{"compound": "α-cristobalite SiO2(101) with 4.9 Q3 silanols per nm²", "system": "etch step (*CH2)2(*O)SiF + HF(g) + HF(g) → (*CH2)(*O)SiF2 + *CH3 + HF(g) (HF breaking the Si-C back bond, with a second HF as the proton's relay; CH2 in place of two of the site's O neighbours), cell area 1.63 nm²", "method": "ωB97M-V//r2SCAN+rVV10", "remark": "not checked against measurements", "coadsorption energy of the two molecules before reaction (negative = bound) [eV]": -1.09, "ΔE_rxn (separated reactants → separated products) [eV]": -0.97, "ΔE from separated reactants to adsorbed products, prior to desorption [eV]": -1.35, "reaction energy of the product desorption step [eV]": 0.37}
{"compound": "Si(100)-(2×1), with one OH and one H on each dimer, and every OH on the same side of the row", "system": "etch step (*Si)2(*SiH)Si(OH) + HF(g) + H2O(g) → (*Si)(*SiH)SiF(OH) + *SiH + H2O(g) (HF breaking the Si-Si back bond, with H2O as the proton's relay), 1.18 nm² cell", "method": "HSE06-D3(BJ)//r2SCAN+rVV10 with a CCSD(T) cluster correction", "remark": "not checked against measurements", "coadsorption energy of the two molecules before reaction (negative = bound) [eV]": -1.27, "ΔE_rxn (separated reactants → separated products) [eV]": -0.87, "ΔE from separated reactants to adsorbed products, prior to desorption [eV]": -1.39, "reaction energy of the product desorption step [eV]": 0.52}
{"compound": "amorphous Si3N4 substrate covered with NH2 at 4.3 per nm² and NH at 4.3 per nm²", "system": "etch step (*N)3Si(NH2) + HF(g) + H2O(g) → (*N)3SiF + H2O(g) + NH3(g) (HF replacing NH2, with H2O as the proton's relay), initial d(Si-N) = 1.73, 1.73, 1.79, 1.79 Å at the reacting Si, 1.73 Å bond broken, cell area 1.16 nm²", "method": "RPBE//r2SCAN+rVV10", "remark": "not checked against measurements; one patch of a glass that a learned potential made; one site of one small amorphous model; the surface is metastable, as it has a lower form", "coadsorption energy E_coads of both reactant molecules (negative = bound) [eV]": -1.02}
{"compound": "Si0.5Ge0.5(100)-(2×1), with one H on each dimer atom", "system": "etch step (*Ge)(*GeH)(*Si)Si(OH) + H2O(g) + H2O(g) → (*GeH)(*Si)Si(OH)2 + *GeH + H2O(g) (H2O breaking the Si-Ge back bond, with a second H2O as the proton's relay), at the Si that starts bonded to O at 1.66, Si at 2.36, Ge at 2.40 and Ge at 2.47 Å, whose 2.40 Å bond breaks, 1.22 nm² cell", "method": "r2SCAN+rVV10", "remark": "not checked against measurements; one random arrangement of the alloy", "coadsorption energy E_coads of both reactant molecules (negative = bound) [eV]": -1.00, "ΔE (separated reactants → separated products) [eV]": -0.22, "ΔE on going from isolated reactants to isolated products at the preferred site among those tested [eV]": -0.28, "reaction energy before product desorption (relative to isolated reactants) [eV]": -0.65, "energy required to desorb the volatile reaction product [eV]": 0.43}